With r²SCAN ΔSCF on r²SCAN+rVV10 geometries, we obtain for a Hf atom (in ClHHfO; bonded to O and Cl, and to 2 O of the surface) of the adsorbed product of the step (O)2HfCl2* + H2O → (O)2HfCl(OH)* + HCl (earlier: HfCl4 binds at O-H and loses Cl as HCl, then the grafted group loses Cl as HCl to another O-H) on hydroxylated monoclinic HfO2(-111), with 2.3 terminal OH and 2.3 bridging OH per nm² (coverage 0.76 per nm²) (remark: its lab check passed, but had no case like this; its calibration, in a metal, may not carry over; the product may have lower forms; less sure for a transition metal in a compound) a Hf 4f7/2 binding energy (referenced to the vacuum level of the adsorbate-free surface, calibrated to one measured line) of 21.76 eV.